Computed values

MoNi7 (P-6m2), neutral Ni vacancy (site 3 of 3), 24-atom cell, Mo-rich
functional: PBEsol
E_f: 1.82 eV

YScAlInN4 (P2/m)
functional: HSE06
mass per unit volume: 5.937 g cm⁻³
nearest-neighbor distance averaged over all atoms: 2.198 Å
a: 5.442 Å
length of lattice vector b: 3.233 Å
c lattice constant: 5.587 Å
interaxial angle β in the conventional cell: 109.3 degrees